Calculated properties

With r²SCAN, we obtain for In3 Sc1 Zr2 [Cmmm] a per-atom electron population of the occupied Sc(3d) states of 1.9, an occupied Sc 3d band centre relative to EF of -1.54 eV, a per-atom electron population of the occupied Zr(4d) states of 3.1, an occupied Zr 4d band centre relative to EF of -1.62 eV, a per-atom electron population of the occupied In(5s) states of 1.1 and an occupied In 5s band centre relative to EF of -6.11 eV.

With r²SCAN, we obtain for Ga2 Ir3 W1 [P4/mmm] a per-atom electron population of the occupied Ga(4p) states of 2.2 and an occupied Ga 4p band centre relative to EF of -5.33 eV.

Calculations on Ce1 Na3 S6 Sn2 [C2/m] with r²SCAN yield a per-atom electron population of the occupied Ce(5d) states of 2.1, a per-atom electron population of the occupied Ce(4f) states of 1.0, an occupied Ce 4f band centre relative to EF of -1.15 eV, a per-atom electron population of the occupied Sn(5s) states of 1.7, an occupied Sn 5s band centre relative to EF of -5.68 eV and a per-atom electron population of the occupied Sn(5p) states of 1.7.

Calculations on Ni12 Ti3 V1 [P4/mmm] with r²SCAN yield a per-atom electron population of the occupied Ti(3d) states of 3.0, an occupied Ti 3d band centre relative to EF of -3.28 eV, a per-atom electron population of the occupied V(3d) states of 3.9, an occupied V 3d band centre relative to EF of -2.69 eV, a per-atom electron population of the occupied Ni(3d) states of 8.8 and an occupied Ni 3d band centre relative to EF of -2.60 eV.